Simulation summary

one adsorbed Al atom on a (0001)-oriented Ru substrate compressed by 3% along both in-plane directions | r2SCAN+rVV10 (remark: this method missed its lab check on metal adatoms) | ΔE_ads from the free atom (negative = exothermic): -4.219 eV
single Sn adatom on clean Si(100)-p(2×2) with buckled dimers | rev-vdW-DF2 (remark: the same calculation in r2SCAN+rVV10 missed its lab check on metal adatoms) | ΔE_ads from the free atom (negative = exothermic): -3.315 eV
isolated Ir adatom on fully H-terminated diamond(111), one H per top C atom | DFT-PBEsol (remark: the same calculation in r2SCAN+rVV10 missed its lab check on metal adatoms; it has partly or wholly broken a bond of the surface) | ΔE_ads from the free atom (negative = exothermic): -2.828 eV
single Al adatom on uncoated ZrN(100) | rev-vdW-DF2 (remark: the same calculation in r2SCAN+rVV10 missed its lab check on metal adatoms; the program warned about an electronic state) | ΔE_ads from the free atom (negative = exothermic): -3.096 eV